Simulation summary

Formula & Space group & Case & Theory & Remark & Result & experiment \\
\hline
orthorhombic LiCN & Pnma & - & LAK & doubtful: it includes the strain energy of another functional's geometry & formation energy -0.43 eV/atom & formation enthalpy -121 kJ/mol \\
1T-NbS$_2$ & - & - & vdW-DF-C09 & - & density of states within about 0.4 eV of the Fermi level 0.503 states/eV per atom & - \\
orthorhombic In$_2$AlAs$_3$ & Imm2 & (010)-oriented surface, 6.3 Å thick film & r2SCAN meta-GGA & - & computed band gap 0.80 eV & - \\
CaPdSn2 & Cmcm & - & DFT-LDA & doubtful: it includes the strain energy of another functional's geometry & formation energy -0.74 eV/atom & - \\
Pt4ZnAl3 & I4/mmm & - & r2SCAN+SOC & - & density of states within about 0.2 eV of the Fermi level 0.344 states/eV per atom & - \\
tetragonal Hf$_3$Ti$_2$N$_5$ & I4/mmm & (110)-oriented surface, 8.8 Å thick film & HSE06 hybrid DFT & doubtful & density of states within about 0.2 eV of the Fermi level 0.315 states/eV per atom & - \\
monoclinic Sc$_3$SiTe$_2$ & C2/m & substitutional selenium impurity at the tellurium site (Se$_{Te}$) (site 2 of 3), 1 in every 12 substituted & HSE06 hybrid DFT & - & density of states within about 0.4 eV of the Fermi level 0.325 states/eV per atom & - \\
tetragonal InGa$_5$Al$_2$N$_8$ & P$\bar{4}$m2 & substitutional silicon impurity at the nitrogen site (Si$_{N}$) (next to 1 Al and 3 Ga), 1 in every 16 substituted & PET-OMat-S (machine-learned potential) & - & substitution energy 4.98 eV & - \\
hexagonal Ag$_3$Zn$_3$In & P6$_3$/m & (0001)-oriented surface, 9.3 Å thick film & HSE12s & - & computed band gap 0.00 eV & - \\
monoclinic ZrTa$_5$Ru$_6$ & P2/m & (001)-oriented surface, 13.6 Å thick film & HISS & - & work function 4.95 eV & - \\
trigonal HfZr$_3$Sn$_2$N$_2$ & P3m1 & - & OFR2 & doubtful & density of states within about 0.4 eV of the Fermi level 0.476 states/eV per atom & - \\
VTa2NbC4 & R3m & - & r2SCAN meta-GGA & - & volume 10.6 Å³/atom & - \\
Zr3Ni8Al & Cm & Nb substituting for Zr (next to 1 Al, 12 Ni and 3 Zr), 1 in 9 & optPBE-vdW & doubtful: it includes the strain energy of another functional's geometry & substitution energy 1.01 eV & - \\
monoclinic VPt$_4$Pd$_2$ & C2/m & (110)-oriented surface, 10.5 Å thick film & r2SCAN meta-GGA & - & work function 5.08 eV & - \\
tetragonal NbVB & I4/mmm & (100)-oriented surface, 9.9 Å thick film & GGA-PBEsol & - & work function 4.05 eV & - \\
monoclinic Ti$_2$Nb$_3$Ru$_5$ & C2/m & (100)-oriented surface, 19.4 Å thick film & GGA-PBEsol & - & density of states within about 0.2 eV of the Fermi level 0.752 states/eV per atom & - \\